compound	symmetry	system	method	result
Sc6Ni2Cd	Immm	(110) surface, no spin	DFT (r2SCAN)	surface energy 1.26 J/m2
LiMn3I8	R-3m	-	r2SCAN+rVV10	density 5.03 g/cm³; energy above competing phases 14 meV/atom; cohesive energy 2.77 eV/atom; states at Fermi level 0.66 per eV per atom
Zn₂HgMgS₄	I-4, tetragonal	temperature: 300	hybrid DFT (HSE06)	lattice thermal conductivity in its best direction at 300 K by the Boltzmann equation in HSE06 4.51 W/(m K); mean lattice thermal conductivity with one isotope of each element at 300 K by the Boltzmann equation in HSE06 4.39 W/(m K); share of the heat-carrying phonons' scattering that is by four-phonon collisions at 300 K by the Boltzmann equation in HSE06 20.0 %; free path beyond which half of the heat is carried at 300 K by the Boltzmann equation in HSE06 183.0 nm; lattice thermal conductivity along a at 300 K by the Boltzmann equation in HSE06 4.51 W/(m K); lattice thermal conductivity along b at 300 K by the Boltzmann equation in HSE06 4.51 W/(m K)
SrMgIn2	Pnma	(210) surface	r2SCAN+rVV10	work function 3.50 eV
Cu₄Tm₃Si₄	Immm, orthorhombic	-	Meep, on r2SCAN	wire-grid extinction ratio at 193 nm 19.3 dB; wire-grid transmittance at 193 nm 29 %
(010) NiS₃O₉ surface	Cc, monoclinic	-	r2SCAN+U	surface energy 0.37 J/m2
YMoB4	Pbam	-	r2SCAN+rVV10	magnetic moment 0.00 μB/atom
Ga2AlN3	Cmc21	-	G0W0@r2SCAN (with r2SCAN's spin-orbit coupling added)	calculated least direct gap by G0W0 with spin-orbit coupling 4.39 eV; calculated excess of the least direct gap over the band gap by G0W0 with spin-orbit coupling 0.00 eV
Na₂GeTeO₆	P-31c, trigonal	-	DFT (r2SCAN)	formation energy -1.71 eV/atom
MgAuGa	P-62m	-	Meep, on r2SCAN	wire-grid extinction ratio at 193 nm 7.9 dB; wire-grid transmittance at 193 nm 23 %
SnBaSi₃O₉	P-6c2, hexagonal	-	DFT (r2SCAN)	formation energy -2.89 eV/atom
NdSeF	P4/nmm, tetragonal	-	DFT (r2SCAN)	lattice thermal conductivity along a at 300 K by the Boltzmann equation in r2SCAN 4.77 W/(m K); lattice thermal conductivity along b at 300 K by the Boltzmann equation in r2SCAN 4.77 W/(m K); lattice thermal conductivity along c at 300 K by the Boltzmann equation in r2SCAN 3.85 W/(m K); free path beyond which half of the heat is carried at 300 K by the Boltzmann equation in r2SCAN 16.3 nm; mean lattice thermal conductivity with one isotope of each element at 300 K by the Boltzmann equation in r2SCAN 4.53 W/(m K); share of the heat-carrying phonons' scattering that is by four-phonon collisions at 300 K by the Boltzmann equation in r2SCAN 6.1 %
GeSiO₄	P3₁21, trigonal	-	MPB, on r2SCAN with the gap of HSE06	shortest wavelength at which a waveguide's dispersion is anomalous 654 nm
CdSc2O4	Fd-3m	-	an optimally tuned hybrid (PBE-based)	tuned share of exact exchange at short range 26.1 %; spread of the Wannier function that it's tuned on 1.19 Å²
Ag2InAlO4	P-3m1	-	DFT (r2SCAN)	magnetic moment 0.00 μB/atom
TaTi	P4/nmm, tetragonal	-	DFT-PBEsol	volume 17.1 Å³/atom
Li2MgBr4	Cmmm	-	Boltzmann equation in r2SCAN+rVV10	mean width of the phonons, as a share of their frequency, at 300 K by the Boltzmann equation in r2SCAN 12.80 %
MgTl₂F₄	I4/mmm, tetragonal	-	DFT (r2SCAN)	density 7.40 g/cm³; energy above competing phases -6 meV/atom; cohesive energy 4.08 eV/atom
CrB-type GaLa	-	-	DFT (r2SCAN)	volume 28.0 Å³/atom
(001) Ba₂GeP₂ surface	P2₁/c, monoclinic	-	r2SCAN+rVV10	surface energy 0.67 J/m2
AlCdSbTe	R3m, rhombohedral	spin polarisation off	r2SCANh	formation energy -0.25 eV/atom
RuYCaSrO₆	Pc, monoclinic	-	r2SCANh	band gap by r2SCANh 2.23 eV; excess of the least direct gap over the band gap by r2SCANh 0.18 eV
(130) K₂Si₂S₅ surface	C2/c, monoclinic	-	r2SCAN+rVV10	surface energy 0.30 J/m2
Na₂KSb	Fm-3m, cubic	-	DFT (r2SCAN)	lattice thermal conductivity in its best direction at 300 K by the Boltzmann equation in r2SCAN 1.25 W/(m K)